DFT results

CuSbS2 (Pmn21), (100) surface, 5.8 Å film by GGA-PBE => workfunction 4.20 eV; vs measured: CuSbS2 (Pnma): work function = 4.73 eV (XPS)
Ru5Rh2 intermetallic (C2/m), (100) facet, 4.4 Å film by r2SCAN meta-GGA => workfunction 4.69 eV
nickel germanide NiGe, thin film exposing the (001) face, about 9 Å thick, with Al for the outermost Ge by GGA-PBEsol => workfunction 4.08 eV
niobium tungsten sulfide NbWS4 (Pmma), nanosheet, 1 layer by rev-vdW-DF2 => workfunction 6.12 eV
MnCoSb4 (P2/m), (110) surface, 8.6 Å film by GGA-PBEsol => workfunction 4.60 eV
Pd, (10-10) film, about 14 Å thick, with Rh for the outermost Pd by GGA-PBE => workfunction 5.12 eV
ordered Zr0.5Ti0.5Te2 (P2/m), nanosheet, 1 layer by PBE+D3(BJ) => workfunction 4.85 eV
(11-20) Si2CGe surface (R3m), 8.5 Å film by DFT-LDA => workfunction 4.71 eV
In, thin film exposing the (001) face, about 13 Å thick by rSCAN => workfunction 4.11 eV
(0001) hexagonal close-packed Tc surface, 17.6 Å film by revPBE => workfunction 4.64 eV; vs measured: Tc (P63/mmc): work function = 4.88 eV (polycrystal)
TaTiAl8 intermetallic (P2/m), (110) facet, 10.2 Å film by GGA-PBE => workfunction 4.16 eV
(0001) 4H-Ag surface (P63/mmc), 16.5 Å film by PW91 => workfunction 4.44 eV; vs measured: Ag (fcc, Fm-3m): work function = 4.26 eV
Au5CuSn6 intermetallic (P-3m1), (10-10) facet, 7.5 Å film by PBE+D3(BJ) => workfunction 4.27 eV
titanium silicide TiSi (Cmmm), (010) facet, 12.5 Å film by GGA-PBE => workfunction 3.56 eV
BiSbSeTe2, Mg_Bi center in a sheet, 1 in 4 by PBE+D3 (remark: doubtful) => workfunction 5.18 eV
rock-salt ScP (Fm-3m), (001) surface, 8.0 Å film by GGA-PBE (remark: doubtful) => workfunction 4.17 eV